SrPd3Pt2 (space group Cmmm)
functional: PBE
formation energy: -0.47 eV/atom